DFT results

When Nb2Al3 in No. 139 is calculated with r²SCAN, the density is 5.34 g/cm³, the energy relative to competing phases is 206 meV per atom, the atomization energy per atom is 4.95 eV per atom and the DOS at the Fermi level is 0.83 per eV per atom. When ZrIr in No. 63 is calculated with r²SCAN, the density is 12.86 g/cm³, the energy relative to competing phases is -124 meV per atom, the atomization energy per atom is 7.36 eV per atom and the DOS at the Fermi level is 0.33 per eV per atom. When BaLaCuSe3 in No. 62 is calculated with HSE06, the calculated smallest valence-to-conduction band separation at the same k-point is 1.94 eV and the calculated Eg^SOC is 1.84 eV. When the (01-13) surface of Sn2As2Se5 in P-3m1 is calculated with r²SCAN+rVV10, the surface energy σ is 0.24 J m-2. We ran r²SCANh on Ag8Zn15Al8SnO32 in No. 82 and found that its ΔHf is -1.82 eV per atom. We ran r²SCAN on the (113) surface of Pd5InAs in P4/mmm and found that its vacuum work function is 4.76 eV. When the (114) NbPd2Pt surface in No. 139 is calculated with r²SCAN, the vacuum work function is 4.63 eV. When CaCdGa in No. 12 is calculated with r²SCAN+rVV10, the elongation of the equilibrium morphology is 1.14, the equilibrium morphology flatness is 1.1, the dominant facet family's share of the equilibrium crystal shape (ECS) area is 24 %, the mean surface energy of the equilibrium morphology is 0.974 J m-2, the formation energy of a 5 nm nanoparticle is -0.301 eV per atom and the sphericity of the equilibrium crystal shape is 0.94. We ran HSE06 on tetragonal double perovskite Ba2YTaO6 and found that its ΔHf is -3.29 eV per atom. When the (211) surface of cubic BaTiO3 in Pm-3m is calculated with r²SCAN+rVV10, the VBM depth below vacuum is 6.23 eV. We ran r²SCAN on Mg2Cd3In6 in No. 2 and found that its density is 6.82 g/cm³, its energy relative to competing phases is 39 meV per atom, its atomization energy per atom is 1.93 eV per atom and its DOS at the Fermi level is 0.40 per eV per atom. We ran r²SCAN on the (20-21) Li4MgHg surface in No. 164 and found that its vacuum work function is 2.95 eV.